Compound; Space group; Case; Method; Remark; Result
Hf4InNb4Zn; Cmmm; -; MACE-MPA-0 (machine-learned potential); -; "G_H 37.97 GPa; modulus of elasticity (Hill average) 103.0 GPa; highest zone-center phonon frequency of the computed cell 186.8 cm⁻¹; alloy formation enthalpy from the I4/mmm parent compounds Hf2Nb2In and Hf2Nb2Zn 2.597 meV/atom; isotropic Poisson ratio (VRH) 0.357; isotropic aggregate V_P 4.005 km s⁻¹"
Ge2S3SbScSe2; Cm; -; HSE; -; heat of formation -0.68 eV/atom
F5InSn; Immm; (001) in-plane biaxial strain of +0.75%; BEEF-vdW; -; "strain energy 0.246 meV/atom; average in-plane stress (σ_xx + σ_yy)/2 (tensile > 0) 0.565 GPa"
ZrTa2Nb3; P4/mmm; -; r²SCAN; doubtful; "basal-plane resistivity due to electron-phonon scattering at 300 K 41.63 μΩ cm; ρ_c (phonon-limited, 300 K) 83.85 μΩ cm; electron-phonon interaction constant lambda 1.849; mean free path of electrons at 300 K 1.316 nm"